DFT results

| compound | space group | system | functional | remark | result |
|---|---|---|---|---|---|
| (110)-oriented NiSb2F8 surface | #15 | top layer 2 F, then Sb | r²SCAN+U | - | energy of occupied surface states above the valence band maximum 0.10 eV; scalar surface stress ½ Tr f (positive if tensile) -0.1 N/m |
| two-layer pseudowollastonite (calcium metasilicate) | - | N(O) center, Wyckoff position 8f (0.11, 0.31, 0.75), at the chemical potential limit most favorable to the defect | r²SCAN with HSE06 band edges | further charges may be stable | defect formation energy at the valence band maximum (q = 0) 2.44 eV; defect formation energy at the valence band maximum (q = -1) 4.71 eV |
| Nb5Se2 | #139 | - | r²SCAN+rVV10 | - | dNN(Nb–Se) 2.65 Å; Nb–Nb nearest-neighbor distance 2.87 Å |
| VWP4 | Cm | (001) surface, ending in half a plane of P over P and W | DFT-r2SCAN | - | electron work function 5.00 eV |